Computed values

Q: What does r2SCAN with half a core hole give for an O atom (neighbours Ga at 1.87 Å (which has 4 O), Ga at 1.89 Å (4 O), Ga at 1.91 Å (3 O); 2.98 Å from the defect) at an O vacancy (charge 0; the missing O was bonded to 1 Ga and 2 Zn; nearest metals Ga at 1.4 Å, Zn at 1.5 Å, Zn at 1.8 Å, Ga at 3.3 Å and Ga at 3.4 Å) in amorphous GaZnO_x (Ga/Zn = 1/1) (smeared by 1 eV, energy axis anchored to the peak position measured for ZnO) (remark: such values missed their lab check; a learned potential made the glass)?
A: The O K-edge absorption onset at a cross section of 0.25 Mb is 532.49 eV, the spectral centroid E$_{c}$ of the oxygen K-edge absorption in the range 528 to 548 eV is 539.15 eV and the O K-edge NEXAFS peak energy (sole peak) is 537.9 eV.

Task: estimate the LAK with a full core hole on r2SCAN geometries result for an O atom (neighbours Ga at 1.85 Å (which has 4 O), Ga at 1.86 Å (4 O), In at 2.14 Å (5 O)) in low-density a-InGaZnO$_{4}$ (ρ = 5.24 g/cm³) (pristine structure from quench run 7, 1 eV line broadening, absolute energy scale set by the measured peak of ZnO) (remark: such values missed their lab check; a learned potential made the glass).
Answer: O K-edge absorption onset at a cross section of 0.25 Mb 532.21 eV, spectral centroid E$_{c}$ of the oxygen K-edge absorption in the range 528 to 548 eV 538.60 eV, X-ray absorption peak energy E$_{p}$ (O K edge, 1st of 3 peaks) 536.1 eV, energy of the 2nd of 3 peaks in the O K-edge XANES 538.8 eV and energy of the 3rd of 3 peaks in the O K-edge XAS spectrum 541.0 eV

Task: estimate the r2SCAN with a full core hole result for an O atom (neighbours In at 2.08 Å (which has 5 O), In at 2.10 Å (4 O), In at 2.27 Å (4 O), In at 2.30 Å (5 O); 2.69 Å from the defect) at an O vacancy (charge 0; the missing O was bonded to 3 In and 1 Zn; nearest metals Zn at 1.5 Å, In at 2.1 Å, In at 2.1 Å, In at 2.6 Å and In at 3.5 Å) in amorphous In-Ga-Zn oxide (In:Ga:Zn = 2:1:1) (1 eV broadening, energy scale calibrated to ZnO's measured peak) (remark: such values missed their lab check; a learned potential made the glass; it may ionize in a larger cell).
Answer: O K-edge absorption onset at a cross section of 0.25 Mb 531.44 eV, spectral centroid E$_{c}$ of the oxygen K-edge absorption in the range 528 to 548 eV 538.35 eV, X-ray absorption peak energy E$_{p}$ (O K edge, 1st of 4 peaks) 532.6 eV, energy of the 2nd of 4 peaks in the O K-edge XANES 537.9 eV, energy of the 3rd of 4 peaks in the O K-edge XAS spectrum 543.7 eV and location of the 4th of 4 maxima in the O K-edge absorption cross-section 545.8 eV

Q: What does r2SCAN with half a core hole give for an O atom (neighbours Ga at 1.80 Å (which has 4 O), Zn at 1.90 Å (4 O), Zn at 1.93 Å (4 O)) in amorphous In-Ga-Zn-O (In:Ga:Zn = 1:2:1) (pristine structure from quench run 6, 1 eV line broadening, absolute energy scale set by the measured peak of ZnO) (remark: such values missed their lab check; a learned potential made the glass)?
A: The O K-edge absorption onset at a cross section of 0.25 Mb is 532.67 eV, the spectral centroid E$_{c}$ of the oxygen K-edge absorption in the range 528 to 548 eV is 538.95 eV, the X-ray absorption peak energy E$_{p}$ (O K edge, 1st of 2 peaks) is 535.1 eV and the energy of the 2nd of 2 peaks in the O K-edge XANES is 538.3 eV.

Task: estimate the LAK with a full core hole on r2SCAN geometries result for an O atom (neighbours Zn at 1.90 Å (which has 4 O), Zn at 1.94 Å (4 O), In at 2.07 Å (5 O)) in amorphous In-Ga-Zn oxide (In:Ga:Zn = 4:1:1) (defect-free, quenched sample 6, 1 eV broadening, energy scale calibrated to ZnO's measured peak) (remark: such values missed their lab check; a learned potential made the glass).
Answer: O K-edge absorption onset at a cross section of 0.25 Mb 531.25 eV, spectral centroid E$_{c}$ of the oxygen K-edge absorption in the range 528 to 548 eV 538.48 eV, X-ray absorption peak energy E$_{p}$ (O K edge, 1st of 3 peaks) 534.2 eV, energy of the 2nd of 3 peaks in the O K-edge XANES 537.3 eV and energy of the 3rd of 3 peaks in the O K-edge XAS spectrum 544.8 eV

Q: What does r2SCAN with a full core hole give for an O atom (neighbours Ga at 1.84 Å (which has 4 O), Ga at 1.87 Å (4 O), Zn at 1.93 Å (4 O)) in amorphous GaZnO_x (Ga/Zn = 2/1) (pristine structure from quench run 5, 1 eV line broadening, absolute energy scale set by the measured peak of ZnO) (remark: such values missed their lab check; a learned potential made the glass)?
A: The O K-edge absorption onset at a cross section of 0.25 Mb is 532.64 eV, the spectral centroid E$_{c}$ of the oxygen K-edge absorption in the range 528 to 548 eV is 538.84 eV, the X-ray absorption peak energy E$_{p}$ (O K edge, 1st of 2 peaks) is 534.1 eV and the energy of the 2nd of 2 peaks in the O K-edge XANES is 538.0 eV.

Q: What does LAK with a full core hole on r2SCAN geometries give for an O atom (neighbours Ga at 1.88 Å (which has 4 O), Ga at 1.95 Å (5 O), Ga at 1.95 Å (4 O); 3.85 Å from the defect) at an O vacancy (charge 0; the missing O was bonded to 2 Ga and 1 Zn; nearest metals Ga at 1.5 Å, Ga at 1.6 Å, Zn at 2.7 Å, Ga at 3.0 Å and Ga at 3.5 Å) in amorphous In-Ga-Zn-O (In:Ga:Zn = 1:4:1) (smeared by 1 eV, energy axis anchored to the peak position measured for ZnO) (remark: such values missed their lab check; a learned potential made the glass)?
A: The O K-edge absorption onset at a cross section of 0.25 Mb is 532.78 eV, the spectral centroid E$_{c}$ of the oxygen K-edge absorption in the range 528 to 548 eV is 538.34 eV, the X-ray absorption peak energy E$_{p}$ (O K edge, 1st of 2 peaks) is 534.2 eV and the energy of the 2nd of 2 peaks in the O K-edge XANES is 535.9 eV.

Q: What does r2SCAN with half a core hole give for an O atom (neighbours Ga at 1.83 Å (which has 4 O), Zn at 1.97 Å (4 O), In at 2.20 Å (6 O)) in amorphous In-Ga-Zn oxide (In:Ga:Zn = 1:3:2) (defect-free, quenched sample 8, 1 eV broadening, energy scale calibrated to ZnO's measured peak) (remark: such values missed their lab check; a learned potential made the glass)?
A: The O K-edge absorption onset at a cross section of 0.25 Mb is 531.60 eV, the spectral centroid E$_{c}$ of the oxygen K-edge absorption in the range 528 to 548 eV is 538.71 eV, the X-ray absorption peak energy E$_{p}$ (O K edge, 1st of 3 peaks) is 533.4 eV, the energy of the 2nd of 3 peaks in the O K-edge XANES is 537.5 eV and the energy of the 3rd of 3 peaks in the O K-edge XAS spectrum is 542.8 eV.

Task: estimate the LAK with a full core hole on r2SCAN geometries result for an O atom (neighbours Ga at 1.78 Å (which has 4 O), Ga at 1.80 Å (4 O), Zn at 2.44 Å (5 O)) in amorphous GaZnO_x (Ga/Zn = 1/2) (quench 7, defect-free, rearranged to lower energy, 1 eV broadening, energies calibrated to expt. ZnO peak) (remark: such values missed their lab check; a learned potential made the glass).
Answer: O K-edge absorption onset at a cross section of 0.25 Mb 531.55 eV, spectral centroid E$_{c}$ of the oxygen K-edge absorption in the range 528 to 548 eV 538.49 eV, X-ray absorption peak energy E$_{p}$ (O K edge, 1st of 3 peaks) 533.5 eV, energy of the 2nd of 3 peaks in the O K-edge XANES 536.5 eV and energy of the 3rd of 3 peaks in the O K-edge XAS spectrum 540.8 eV

Task: estimate the r2SCAN with a full core hole result for an O atom (neighbours Ga at 1.86 Å (which has 4 O), In at 2.03 Å (5 O), In at 2.10 Å (6 O)) in amorphous In-Ga-Zn-O (In:Ga:Zn = 10:1:1) (pristine structure from quench run 7, 1 eV line broadening, absolute energy scale set by the measured peak of ZnO) (remark: such values missed their lab check; a learned potential made the glass).
Answer: O K-edge absorption onset at a cross section of 0.25 Mb 531.64 eV, spectral centroid E$_{c}$ of the oxygen K-edge absorption in the range 528 to 548 eV 538.52 eV, X-ray absorption peak energy E$_{p}$ (O K edge, 1st of 2 peaks) 533.6 eV and energy of the 2nd of 2 peaks in the O K-edge XANES 538.6 eV

Task: estimate the r2SCAN with half a core hole result for an O atom (neighbours Ga at 1.90 Å (which has 4 O), Ga at 2.02 Å (6 O), In at 2.08 Å (5 O), In at 2.49 Å (6 O)) in amorphous InGaO_x (In/Ga = 1/2) (pristine structure from quench run 6, 1 eV line broadening, absolute energy scale set by the measured peak of ZnO) (remark: such values missed their lab check; a learned potential made the glass).
Answer: O K-edge absorption onset at a cross section of 0.25 Mb 532.36 eV, spectral centroid E$_{c}$ of the oxygen K-edge absorption in the range 528 to 548 eV 539.02 eV, X-ray absorption peak energy E$_{p}$ (O K edge, 1st of 3 peaks) 534.6 eV, energy of the 2nd of 3 peaks in the O K-edge XANES 536.3 eV and energy of the 3rd of 3 peaks in the O K-edge XAS spectrum 538.8 eV

Task: estimate the r2SCAN with a full core hole result for an O atom (neighbours Ga at 1.83 Å (which has 4 O), Ga at 1.92 Å (5 O), Ga at 2.05 Å (5 O)) in amorphous InGaO_x (In/Ga = 1/5) (pristine structure from quench run 1, 1 eV line broadening, absolute energy scale set by the measured peak of ZnO) (remark: such values missed their lab check; a learned potential made the glass).
Answer: O K-edge absorption onset at a cross section of 0.25 Mb 532.23 eV, spectral centroid E$_{c}$ of the oxygen K-edge absorption in the range 528 to 548 eV 538.78 eV, X-ray absorption peak energy E$_{p}$ (O K edge, 1st of 2 peaks) 534.4 eV and energy of the 2nd of 2 peaks in the O K-edge XANES 540.7 eV